Simulation summary

r2SCAN run on Rh3In3Sn (R-3m) finished: width of the hyperbolic region = 0.00 eV, average interband contribution to Im(ε) in the 800–2500 nm range = 33